LAK on r²SCAN geometries gives an O atom (neighbours Ga at 1.82 Å (which has 4 O), In at 2.02 Å (4 O), Zn at 2.02 Å (5 O); 2.89 Å from the defect) at interstitial H (charge -1; as H on metal; nearest metals Zn at 1.6 Å, In at 1.8 Å, In at 3.4 Å, In at 3.4 Å and Zn at 3.4 Å) in amorphous InGaZnO4 (cooled at 3 K/ps) (remark: such values missed their lab check; a learned potential made the glass; usually not the lowest form at this charge; includes a lasting rearrangement of the glass; the sign means little, as η is near 1) a quadrupole coupling C_Q of ¹⁷O of -3.95 MHz and a field-gradient asymmetry η of 0.92.

LC-ωPBE-D3(BJ)/SMD//B3LYP-D4 predicts that the aqueous cleavage of the Si-H bond of Si(OH)-H on an edge of a ten-atom cage cut from silicon and capped with H, as on a (100) face (a cluster model of silicon) by HF2⁻ (3 extra explicit H2O, [etchant] = 1 M, associative pathway) (remark: this method missed its lab check; the change with temperature is unreliable) has a log10 of the Eyring rate per bond in s⁻¹ (80 °C, 1 mol/L of etchant) of -0.4.

r2SCAN meta-GGA predicts that an In atom (bonded to 6 O at 2.09 to 2.39 Å) in amorphous oxide of In and Ga in the atomic ratio 1:5 (pristine, quenched model 2) (remark: such values missed their lab check, which had only other elements; a learned potential made the glass) has a quadrupole coupling C_Q of ¹¹⁵In of 242 MHz and a field-gradient asymmetry η of 0.52.

PBEsol ΔSCF on r²SCAN+rVV10 geometries gives a surface O atom (bonded to H and Si, and to Hf of the adsorbate; level with the adsorbate-free surface's top heavy atom) beside the adsorbed product of the step O-HfI3* + H2S → O-HfI2(SH)* + HI (earlier: HfI4 binds at O-H and loses I as HI) on hydroxylated α-cristobalite SiO2(101) (single silanols, 4.9 OH/nm²) (surface concentration Γ = 0.61 nm⁻²) (remark: its lab check passed, but had no case like this; the product may have lower forms) a core-level O 1s binding energy (from the vacuum level of the adsorbate-free surface, calibrated to one measured line) of 539.32 eV and a core-level O 1s binding-energy shift (relative to the substrate's own line) of 1.38 eV.

r²SCAN+rVV10 gives the etch step (*N)3Si(NH2) + HF(g) + NH3(g) → (*N)2SiF(NH2) + *NH + NH3(g) (HF breaking the Si-N back bond, with NH3 as the proton's relay) on amorphous Si3N4 with NH2 and NH surface densities of 4.3 and 4.3 nm⁻² (at the silicon atom originally bound to nitrogen at 1.72, 1.75, 1.77 and 1.77 Å, with the 1.77 Å bond being cleaved, 1.16 nm² slab model) (remark: its edge-sharing tetrahedra may be unusually reactive; one patch of a glass that a learned potential made; one site of one small amorphous model; the surface is metastable, as it has a lower form) a length of the new Si-F bond in the product of 1.60 Å and a length of the new N-H bond in the product of 1.02 Å.

r²SCAN+rVV10 gives Pca2₁ ZrO2 ((001) growth plane, +1% biaxial strain) (remark: not checked against measurements) a lattice constant a of 5.323 Å, a lattice constant b of 5.111 Å and a lattice constant c of 5.052 Å.

detailed balance with unit sticking on optB88-vdW//rev-vdW-DF2 predicts that AlI3 adsorbed on RhAl(110) exposing both Al and Rh atoms (remark: the same calculation in rev-vdW-DF2 missed its lab check on binding energies; some starts fell apart, so it may be short-lived) has a log10 of the desorption rate constant in s⁻¹ (200 °C) of -13.9, a log10 of the desorption rate constant in s⁻¹ (300 °C) of -8.6 and a log10 of the desorption rate constant in s⁻¹ (400 °C) of -4.9.

rev-vdW-DF2//r²SCAN+rVV10 gives the reaction PCl3 → PCl2* + Cl* on Si(100)-2×1:H, with a single H on every dimer atom (slab cell with a surface area of 1.18 nm²) (remark: r2SCAN+rVV10 missed its lab check on barriers) an activation barrier (from the adsorbed state) of 1.47 eV and a transition-state energy (relative to the separated reactants) of 1.15 eV.